Task: estimate the r2SCAN result for Au2Ga in P21/m.
Answer: L* 85, a* value 0.00, CIE 1976 b* coordinate 1 and CIE 1976 a,b chroma 1

Q: What does r2SCAN give for ThTc₂Si₂ in No. 139?
A: The L* is 69, the a* value is 3, the CIE 1976 b* coordinate is -3 and the CIE 1976 a,b chroma is 4.

Q: What does r2SCAN give for AgAu4Bi in F-43m?
A: The L* is 78, the a* value is -1, the CIE 1976 b* coordinate is 7 and the CIE 1976 a,b chroma is 7.

Q: What does r2SCAN give for Sc₂PdAl in No. 225?
A: The L* is 67, the a* value is 1, the CIE 1976 b* coordinate is -3 and the CIE 1976 a,b chroma is 3.

Task: estimate the r2SCAN result for UPd2Ge2 in I4/mmm.
Answer: L* 74, a* value 0.00, CIE 1976 b* coordinate 4 and CIE 1976 a,b chroma 4

Q: What does r2SCAN give for Sr₃Pd₃Al₈ in No. 71?
A: The L* is 79, the a* value is 2, the CIE 1976 b* coordinate is 1 and the CIE 1976 a,b chroma is 3.

Task: estimate the r2SCAN result for LaScAu₂Ga₂ in No. 164.
Answer: L* 75, a* value 1, CIE 1976 b* coordinate -1 and CIE 1976 a,b chroma 1

Task: estimate the r2SCAN result for ZrP2 in Pnma.
Answer: L* 74, a* value 0.00, CIE 1976 b* coordinate -3 and CIE 1976 a,b chroma 3

Q: What does r2SCAN give for Y₄Rh₂Ir in No. 166?
A: The L* is 77, the a* value is 4, the CIE 1976 b* coordinate is 12 and the CIE 1976 a,b chroma is 12.

Q: What does r2SCAN give for HfRh₅Al₄ in No. 123?
A: The L* is 76, the a* value is 3, the CIE 1976 b* coordinate is 5 and the CIE 1976 a,b chroma is 6.

Q: What does r2SCAN give for Hf₆RuAl₂ in No. 189?
A: The L* is 75, the a* value is -1, the CIE 1976 b* coordinate is -2 and the CIE 1976 a,b chroma is 2.

Q: What does r2SCAN give for Sc₅Zr₄Ag in No. 123?
A: The L* is 78, the a* value is 1, the CIE 1976 b* coordinate is 2 and the CIE 1976 a,b chroma is 2.